Simulation summary

compound, space group, theory, remark, formation energy from the elements [eV atom⁻¹]
HfTa3Ga4Sb4, I4mm, PBEsol, -, -0.24
Mg4CuAg3Sb4, P-43m, HSE06, doubtful: it includes the strain energy of another functional's geometry, -0.30
GaYO2S, P4mm, LDA, -, -2.60
Sc3Se2Te2, C2/m, SevenNet-l3i5 (machine-learned potential), -, -1.49
PdPtFeTa, I-4m2, r²SCAN, -, -0.36
Au5Ag3, Amm2, HSE06, -, -0.04
NiMoSi, Imma, optB86b-vdW, doubtful: it includes the strain energy of another functional's geometry, -0.46
Mo3NbS2Se6, P3m1, HSE06+D3(BJ), -, -0.86